Computed values

r2SCAN+rVV10 run on F/Si(100)-(2×1) with F-Si-Si-F dimers, etch step (*Si)SiF3 + Br2(g) → *SiBr + SiBrF3(g) (Br2 breaking the last Si-Si back bond; once the site has reacted with 2 F2), A_cell = 1.18 nm² (remark: not checked against measurements) finished: adsorption energy E_ads before reaction (negative = exothermic) = -0.26 eV
rev-vdW-DF2//r2SCAN+rVV10 run on α-cristobalite SiO2(101) with NH2 at an areal density of 4.9 × 10¹⁴ cm⁻², reaction N-H* + SiH2(NEt2)2 → N-SiH2(NEt2)* + HNEt2 (first ligand exchange), A_cell = 1.63 nm² (remark: not checked against measurements; the surface is metastable, as it has a lower form) finished: adsorption energy E_ads of the reactant (negative = exothermic) = -0.84 eV, ΔE_rxn (separated reactants → separated products) = -0.36 eV, overall reaction energy at the most favourable site found (isolated reactants → isolated products) = -0.48 eV, net energy change for adsorption plus surface reaction, starting from separated reactants and excluding product desorption = -0.70 eV, E_des of the gas-phase product = 0.35 eV
HSE06-D3(BJ)//r2SCAN+rVV10 run on H/Ge(100)-(2×1) with H-Ge-Ge-H dimers, etch step (*Ge)2(*GeH)Ge(CH3) + HF(g) → (*Ge)2GeF(CH3) + *GeH2 (HF breaking the Ge-Ge dimer bond), A_cell = 1.28 nm² (remark: not checked against measurements) finished: adsorption energy E_ads before reaction (negative = exothermic) = -0.17 eV, energy of the product state with respect to the non-interacting reactants = -0.25 eV
ωB97M-V//r2SCAN+rVV10 run on hydroxylated ZnO (wurtzite) (0001), 5.6 bridging OH/nm^2, reaction O-InEt2* + H2O → O-InEt(OH)* + C2H6 (co-reactant's ligand exchange; following O-H* + InEt3 → O-InEt2* + C2H6; the grafted In is bonded to one O and one OH of the surface), in-plane supercell area 1.08 nm² (remark: not checked against measurements; the polar slab has an unscreened field) finished: E_ads before reaction (negative = bound) = -1.31 eV, ΔE_rxn from the separated reactants to the separated products = -0.92 eV, reaction energy from separated reactants to separated products, best site found = -1.06 eV, E_rxn with the gaseous product still adsorbed, relative to the separated reactants = -1.32 eV, desorption energy of the gas-phase product = 0.39 eV
rev-vdW-DF2//r2SCAN+rVV10 run on β-Si3N4(0001) surface terminated with 6.0 F and 6.0 NH per nm², ligand transfer F* + SiHCl(CH3)2 → Cl* + SiHF(CH3)2, which hands Cl to a top Si atom (originally bonded to 3 N and 1 F), 1.50 nm² slab cell (remark: not checked against measurements) finished: E_ads before reaction (negative = bound) = -0.44 eV, ΔE_rxn (separated reactants → separated products) = 0.23 eV, energy change from the separated reactants to the products as adsorbed, desorption not included = -0.18 eV, desorption energy of the volatile product = 0.40 eV
HSE06-D3(BJ)//r2SCAN+rVV10 with a ωB97M-V cluster correction run on otherwise H-passivated Ge(001)-2×1 surface, reaction GeCl4(g) → GeCl3* + Cl* (dissociative adsorption; GeCl3 goes to the Ge atom and Cl to the Sn atom) at the two atoms of one dimer (bare Ge and bare Sn), in-plane supercell area 2.56 nm² (remark: not checked against measurements) finished: E_ads before reaction (negative = bound) = -0.62 eV
HSE06-D3(BJ)//r2SCAN+rVV10 run on Si0.5Ge0.5(100)-2×1 with one H saturating the dangling bond of each dimer atom, etch step (*Ge)(*Si)(*SiH)GeH + HF(g) → (*Ge)(*Si)GeHF + *SiH2 (HF breaking the Ge-Si dimer bond), reacting Ge with initial Ge–H 1.54 Å, Ge–Si 2.40 and 2.46 Å and Ge–Ge 2.44 Å, 2.46 Å bond cleaved, 1.22 nm² supercell (remark: not checked against measurements; one random arrangement of the alloy) finished: adsorption energy E_ads before reaction (negative = exothermic) = -0.19 eV, energy of the product state with respect to the non-interacting reactants = -0.34 eV
HSE06-D3(BJ)//r2SCAN+rVV10 run on otherwise hydrogen-covered InN(0001) surface, reaction SiH2Cl2(g) + NH2* → NH(SiH2Cl)* + HCl(g) (exchange with a surface group; the two bonds swap partners) at a surface In atom, three-quarters of the surface atoms H-terminated, an adjacent In among them, A = 1.30 nm² per cell (remark: not checked against measurements; the surface rearranged as it relaxed) finished: E_ads before reaction (negative = bound) = -0.81 eV, ΔE_rxn from the separated reactants to the separated products = -0.15 eV, E_rxn with the gaseous product still adsorbed, relative to the separated reactants = -0.33 eV, desorption energy of the gas-phase product = 0.18 eV